First-principles data

At the DFT-r2SCAN level, B2 Gd3 Ni7(10-10) (P63/mmc) shows a surface energy of 1.6 J/m2.
At the DFT-r2SCAN level, Au2 Na1 Si1(211) (Pnma) (remark: perhaps lowered by a distortion) shows a surface energy of 0.6 J/m2.
According to DFT-r2SCAN, Ga1 Ti1 Zn2(221) (P4/mmm) has a surface energy of 1.8 J/m2.
According to DFT-r2SCAN, Ba1 Li1 Sb1(100) (Pnma) has a surface energy of 0.6 J/m2.
At the DFT-r2SCAN level, Ir3 Mg2 Zr1(0001) (P-3m1) shows a surface energy of 2.2 J/m2.
According to DFT-r2SCAN, As1 Cu1 Se1(010) (Pnma) has a surface energy of 0.4 J/m2.
According to DFT-PBEsol, the (0001) surface of α-Ga2O3 (R-3c) has a surface energy of 1.1 J/m2.
At the r²SCAN+rVV10 level, the (041) surface of tetraphosphorus tetrasulfide (P4S4) (P21/c) shows a surface energy of 0.2 J/m2.
According to DFT-r2SCAN, the (20-21) surface of D024 HfPd3 (P63/mmc) has a surface energy of 2.1 J/m2.
At the r²SCAN+rVV10 level, the (010) surface of Mg2Al2O5 (Ima2) (remark: perhaps lowered by a distortion) shows a surface energy of 1.7 J/m2.
According to r²SCAN+rVV10, Ag8 Cd4 Ge3 Nb1 Se4 Te12(31-1) (Cm) has a surface energy of 0.4 J/m2.
At the DFT-r2SCAN level, Al1 Pa1 Pt2(10-10) (P63/mmc) shows a surface energy of 1.8 J/m2.